First-principles data

* amorphous SiO2 surface bearing 1.4 free OH groups per square nanometer, etch step (*O)3Si(OH) + H2O(g) + H2O(g) → (*O)2Si(OH)2 + *OH + H2O(g) (H2O breaking the Si-O back bond, with a second H2O as the proton's relay), Si site with initial Si-O bond lengths of 1.62, 1.63, 1.65 and 1.66 Å, cleavage of the 1.66 Å bond, 1.45 nm² surface cell: RPBE//r2SCAN+rVV10 (remark: r2SCAN+rVV10 missed its lab check on barriers; one patch of a glass that a learned potential made; one site of one small amorphous model; the barrier may be largely the molecule's release from another site; the surface is metastable, as it has a lower form) energy barrier from the adsorbed reactants to the transition state 0.61 eV, E(TS) − E(separated reactants) 0.12 eV, reverse barrier from the adsorbed products 1.18 eV, maximum energy increase from any state to any later state along the reaction path, counting desorption 0.61 eV
* OH/H-terminated Ge(100)-(2×1), one of each per dimer, with all OH groups on the same side of the dimer row, reaction O-H* + Sn(NMe2)4 → O-Sn(NMe2)3* + HNMe2 (first ligand exchange), 1.28 nm² surface cell: HSE06-D3(BJ)//r2SCAN+rVV10 (remark: not checked against measurements) ΔE_ads before reaction (negative if bound) -1.19 eV, net reaction energy including product desorption, from separated reactants to separated products -1.19 eV, reaction energy at the most stable site found, from separated reactants to separated products -1.29 eV, reaction energy from separated reactants to adsorbed products, before desorption -1.50 eV, energy cost of desorbing the gaseous product from the surface 0.31 eV
* Ag_3 on Mo(110)-(2×1)-O (0.5 ML, threefold hollow sites), adsorption only, no surface reaction: r2SCAN+rVV10 (remark: this method missed its lab check) energy of the heaped or upright form relative to the flat-lying form 0.69 eV
* amorphous oxide of In and Zn in the atomic ratio 1:2, O atom (neighbours Zn at 2.03 Å (which has 5 O), In at 2.14 Å (6 O), Zn at 2.15 Å (4 O), In at 2.19 Å (5 O)), quenched structure 4, no defects, broadening of 1 eV, energy axis shifted so the ZnO peak matches experiment: r2SCAN with a full core hole (remark: not checked against measurements; a learned potential made the glass) peak absorption cross section at the oxygen K edge (1st peak out of 2) 1.01 Mb, σ_peak (O K-edge, 2nd of 2 peaks) 0.81 Mb
* a-Hf2Si2O5N2, reaction Si-O + NH3 → Si-NH2 + H-O of one molecule with one Si-O bond, for one 1.65 Å bond taken as typical, between an attacked Si with 2 O and 2 N nearest neighbours and a leaving O with 1 Si and 2 Hf at 85° and 133° to the bond: rev-vdW-DF2 on r2SCAN+rVV10 geometries (remark: barely checked against measurements; a learned potential made the glass; other bonds change too; probably about 0.2 eV too low, to judge by coupled cluster on molecules; the search is unsure in glasses with a metal; the highest of 2 saddles; includes the molecule's move from another atom, where it may react more easily; a higher saddle may lie on the way) activation energy Ea from the lowest-energy pre-reaction state at the bond 2.15 eV
* the aqueous cleavage of the Si-N bond of SiF2-NH in the ring SiF2NH(SiH2NH)3 (a cluster model of silicon nitride) by water (helped by H3PO4), 3 further explicit waters, etchant at 1 mol/L, associative path: ωB97M-V/C-PCM//B3LYP-D4 (remark: this method missed its lab check; ωB97M-V's Si-N barriers are far below those from measured etch rates) Gibbs free energy barrier at 25 °C (largest rise from the reactants or any preceding minimum) 92.9 kJ mol⁻¹, decadic logarithm of the Eyring–Polanyi rate per bond in s⁻¹ at 25 °C with etchant at 1 mol dm⁻³ -3.5
* tantalum disilicide (space group P6222), Nb interstitial: r²SCAN (remark: not checked against measurements) dissolution energy of Nb, referenced to bulk Nb 5.35 eV
* rutile GeO2 (P42/mnm) with Sb/(Sb+Ge) = 2.08% (7.5×10²⁰ cm⁻³), neutral dopants on a regular lattice, r2SCAN cell of the dopant-free crystal, SOC off: LAK on r2SCAN geometries (remark: not checked against measurements) energy shift of the top of the valence band on doping, with the cores of the host atoms lined up -0.035 eV, retained spectral weight at the valence band maximum (VBM) 98 %, antimony character of the valence band edge 0.0 %, conduction-band shift ΔEc relative to the undoped crystal, aligned at the host cores -0.067 eV, spectral weight PKm(k) of the conduction band edge state 99 %, Sb character of the CBM 3.3 %
* a-BN (sp²), reaction B-N + HBr → B-Br + H-N of one molecule with one B-N bond, state: product, site: one 1.45 Å bond selected for low TS energy, attacked B neighbours: 3 N, leaving N neighbours: 3 B, angles to the bond at N: 112°, 115°: r2SCAN+rVV10 (remark: the glass is a bond-switching model; the molecule splits at another bond first; the attacked bond doesn't fully break) distance between the attacked B and the leaving N 1.69 Å, B···Br separation of the attacked centre and the guest molecule's Br 2.14 Å, distance d(Br–H) between the molecule's Br and the H being transferred 2.37 Å, d(N_leaving–H_transferred) 1.02 Å
* the gas-phase dissociative ionization e⁻ + IrCp(CO)(thf) → Ir(CO)(thf)⁺ + Cp + 2 e⁻, thf: tetrahydrofuran: ωB97M-V//ωB97X-D3(BJ) (remark: not checked against measurements) minimum energy thermochemically required for the reaction at 0 K 9.98 eV
* non-crystalline InGaZnO4 carrying 6.9 OH per nm² of surface, surface Zn atom (bonded to 4 O; 2.5 Å below the adsorbate-free surface's top heavy atom) beside the adsorbed product of the step O-HfCl3* + H2O → O-HfCl2(OH)* + HCl (earlier: HfCl4 binds at O-H and loses Cl as HCl), θ = 0.86 nm⁻²: HSE06 ΔSCF on r2SCAN+rVV10 geometries (remark: its lab check passed, but had no case like this; one small patch, and a learned potential made the glass; the surface is metastable, as it has a lower form; the product may have lower forms) Zn 2p3/2 binding energy shift relative to the substrate peak 0.13 eV
* β-Ga2O3 (010) surface without adsorbates, Cl atom (bonded to Hf; Cl-Hf 2.36 Å) of intact adsorbed HfCl4, θ = 0.73 nm⁻²: HSE06 ΔSCF on r2SCAN+rVV10 geometries (remark: its lab check passed, but had no case like this; the surface is metastable, as it has a lower form; at best metastable, as a reacted form is lower; a bond of the surface opens) Cl 2p3/2 core-level binding energy (CLBE, from the surface's pre-adsorption vacuum level, aligned to one measured peak) 204.10 eV
* wurtzite ZnS containing 25 at.% calcium relative to total cations, zero pressure, one Zn36Ca12S48 SQS, single-domain state: r²SCAN (remark: not checked against measurements) film piezoelectric modulus d33,f under substrate clamping, along c 11.30 pm/V
* In-Ga-Zn oxide (amorphous, 2:1:2 metal atomic ratio), O atom (bonded to 2 In, 1 Ga and 1 Zn; 3.35 Å from the defect) at interstitial H (charge -1; as a hydroxyl; nearest metals Ga at 2.3 Å, Ga at 2.5 Å, Ga at 2.6 Å, Zn at 2.6 Å and In at 2.6 Å): LAK on r2SCAN geometries (remark: such values missed their lab check; a learned potential made the glass; metals trap two of the electrons, and in HSE06 such forms are almost never as stable as charge +1; includes a lasting rearrangement of the glass) ¹⁷O NMR quadrupolar coupling parameter C_Q -1.76 MHz
* atomic Cl adsorbed on Co/Si-terminated CoSi(100) precovered with 3.4 CO per nm², 1.17 nm² cell: rev-vdW-DF2 (remark: this method missed its lab check on clean surfaces) adsorption energy E_ads (negative = bound) -3.53 eV, change in E_ads with respect to the pristine surface (positive = less strongly bound) -0.08 eV
* aluminum nitride, vacancy-Ga pair (V_Al–Ga_Al), overall spin moment 2 μB when the defect charge is -1, 1 μB when it is -2: HISS (remark: such values missed their lab check) vertical emission energy for radiative electron capture at charge state -1 2.85 eV, vertical photoionisation energy for electron release from charge state -2 4.62 eV, vertical transition energy for radiative hole capture, initial charge state -2 2.00 eV, optical ionization energy (vertical) for hole detrapping from charge -1 3.77 eV